r2SCAN + SOC predicts that NaCl-type LiI has a VB spin splitting of 0.00 meV, a valence-band spin-splitting coefficient α of 0.00 eV Å, a SOC-induced conduction-band spin splitting of 0.00 meV and a conduction-band spin-splitting coefficient α of 0.00 eV Å.
r²SCAN gives yttrium magnesium palladium arsenide (YMgPd2As2) [P63/mmc] an average partial charge on yttrium by Bader partitioning of 1.78 e, an average partial charge on magnesium by Bader partitioning of 1.64 e, an average partial charge on palladium by Bader partitioning of -0.81 e and an average partial charge on arsenic by Bader partitioning of -0.90 e.
r2SCAN+rVV10 predicts that thallium neptunium tin chloride (TlNpSn2Cl8) [P-1] has a Np magnetic moment of 3.68 μ_B.
r²SCAN predicts that ordered YIn0.2Al0.8 [P4/mmm] has a distance between the nearest yttrium and aluminum atoms of 3.12 Å and a distance between the nearest yttrium and indium atoms of 3.24 Å.
r2SCAN+U predicts that calcium nickel oxide (CaNi2O4) [C2/c] has a CBM effective mass of 3.30 m_e.
r²SCAN predicts that intermetallic BaYMg2 [P4/mmm] has a reflectance (λ = 450 nm) of 56 %, a reflectance (λ = 550 nm) of 48 %, a reflectance (λ = 633 nm) of 50 % and a reflectance (λ = 650 nm) of 51 %.
r2SCAN+U predicts that cesium silver copper fluoride (Cs2AgCuF6) [I4/mmm] has an average partial charge on cesium by Bader partitioning of 0.92 e, an average partial charge on silver by Bader partitioning of 1.22 e, an average partial charge on copper by Bader partitioning of 1.42 e and an average partial charge on fluorine by Bader partitioning of -0.75 e.
r²SCAN gives Pb2YSbO6 [C2/c] a m_e* (DOS) of 0.47 m_e, a N_c at room temperature of 8.2e+18 cm^-3, a ΔE to next CB of 0.74 eV, a hole effective mass of 1.5 m_e, a hole density-of-states effective mass of 3.9 m_e and a VB effective density of states at room temperature of 1.9e+20 cm^-3.
r2SCAN+rVV10 gives K3SmAs2S8 [C2/c] a shear modulus μ of 10.8 GPa, an E of 27.2 GPa, a Poisson's coefficient ν of 0.27, a D_calc of 2.96 g/cm3, an incompressibility K of 18.0 GPa and a universal anisotropy index A^U of 0.71.
r2SCAN+rVV10 gives yttrium cobalt bromide (Y6CoBr10) [P-1] an energy separation to the next valence band of the same spin of 0.04 eV.
r²SCAN predicts that intermetallic LaMg3 [P63/mmc] has a worst-axis ρ_0λ of 26.7 ×10⁻¹⁶ Ω m².
r2SCAN+rVV10 gives strontium iridium phosphide (Sr2IrP) [Amm2] a reflectance (λ = 450 nm) of 44 %, a reflectance (λ = 550 nm) of 45 %, a reflectance (λ = 633 nm) of 40 % and a reflectance (λ = 650 nm) of 39 %.
r²SCAN gives nickel gallium germanide (Ni6GaGe) [P4/mmm] an imaginary dielectric function ε_2 (interband only) at 3 eV of 8.7 and an imaginary dielectric function ε_2 (interband only) at 5 eV of 7.8.
r²SCAN predicts that BaRh2AsP [I4mm] has a plasma energy ħω_p of 4.05 eV, a root-mean-square Fermi velocity of 4.44 ×10⁵ m/s, an interconnect figure of merit ρλ of 14.6 ×10⁻¹⁶ Ω m², a minimum plasma energy ħω_p of 3.62 eV, a plasma frequency along the direction where it is highest of 4.25 eV and an electrical resistivity times electron mean free path (ρ·λ) for transport along the best axis of 13.3 ×10⁻¹⁶ Ω m².
r2SCAN+rVV10 predicts that Y5SbTe4 [I4/mmm] has an interband ε_2 averaged over 800–2500 nm of 12.
r2SCAN+rVV10 gives thallium iridium bromide (TlIrBr6) [C2/m] a distance between the nearest iridium and bromine atoms of 2.48 Å and a distance between the nearest thallium and bromine atoms of 2.81 Å.
HSE gives Ca2AsPO7 [Cm] a calculated smallest valence-to-conduction band separation at the same k-point of 6.45 eV and a calculated band gap including spin-orbit coupling of 6.22 eV.
r²SCAN gives intermetallic Rh2PtZn8 [Immm] a reflectance (λ = 450 nm) of 51 %, a reflectance (λ = 550 nm) of 57 %, a reflectance (λ = 633 nm) of 58 % and a reflectance (λ = 650 nm) of 58 %.
r2SCAN+U+rVV10 gives thallium strontium manganese chloride (Tl2SrMnCl6) [R-3] a maximum sphere-projected spin moment of 4.49 μ_B.
r2SCAN+rVV10 predicts that Ti2SbS6 [C2/m] has a real part of the dielectric function at 633 nm of 5.3 and an imaginary permittivity ε″ at 633 nm of 7.4.
r2SCAN+rVV10 predicts that bismuth gallium selenide (BiGaSe) [P3m1] has a Fermi-level DOS including spin-orbit effects of 0.18 per eV per atom.
r2SCAN + SOC predicts that intermetallic V2Fe2Au [P4/mbm] has a MAE density of -2.32 MJ/m³, a magnetocrystalline anisotropy energy of -0.25 meV per magnetic atom and a μ₀M_spin of 0.15 T.
r2SCAN+U gives gadolinium uranium oxide (Gd3U2O10) [Cm] a distance between the nearest uranium and oxygen atoms of 2.14 Å and a distance between the nearest gadolinium and oxygen atoms of 2.34 Å.
r²SCAN gives LaAu3Al7 [R-3c] an elastic tensor component C11 of 181 GPa, an elastic tensor component C12 of 73.2 GPa, an elastic tensor component C13 of 53.8 GPa, an elastic tensor component C33 of 247 GPa, an elastic tensor component C44 of 81.4 GPa and an elastic tensor component C14 of -1.9 GPa.